First-principles data

ordered Ta0.5Nb0.5Mo (P4/mmm)
functional: DFT-r2SCAN
formation energy: -0.2 eV atom⁻¹